In2Pt in I4/mcm, cell parameters taken from RhIn2 by HSE -> density of states within about 0.4 eV of the Fermi level 0.370 states/eV per atom